Computed values

diamond-cubic Ge (space group Fd-3m), As on Ge's site next to Sn on Ge's site, at the measured lattice, charge +1, atom: Ge with 3 Ge at 2.45 to 2.46 Å and 1 As at 2.48 Å, 2.5 Å from the defect by r2SCAN => net Bader charge on Ge in the ground state 0.12 e, shift in the QTAIM atomic charge of Ge from its value in the defect-free crystal 0.12 e